ScNi3Ru3P4 (space group Pm), (11-1) facet / RPBE / RPBE activation energy for CO dissociation from the gas phase 0.25 eV / dissociation barrier of adsorbed CO (RPBE) 2.10 eV / ETS for CO dissociation in RPBE 0.25 eV / ΔE_ads of undissociated CO at the RPBE level -1.85 eV / RPBE dissociative adsorption energy of CO (adjacent fragments) -0.78 eV
MoNi2P3 (space group P-6m2), (10-13) facet / RPBE / RPBE activation energy for CO dissociation from the gas phase 1.19 eV / dissociation barrier of adsorbed CO (RPBE) 2.37 eV / ETS for CO dissociation in RPBE 1.19 eV / ΔE_ads of undissociated CO at the RPBE level -1.18 eV / RPBE dissociative adsorption energy of CO (adjacent fragments) -0.51 eV
Th3Ni2B2C3 (space group I4/mmm), (001) surface / RPBE (remark: on the first side of (001), with the saddle 1.27 eV below the gas) / RPBE activation energy for CO dissociation from the gas phase 0.00 eV
MoNiP (space group P-62m), (11-21) facet / RPBE / RPBE activation energy for CO dissociation from the gas phase 0.25 eV / dissociation barrier of adsorbed CO (RPBE) 1.96 eV / ETS for CO dissociation in RPBE 0.25 eV / ΔE_ads of undissociated CO at the RPBE level -1.71 eV / RPBE dissociative adsorption energy of CO (adjacent fragments) -1.18 eV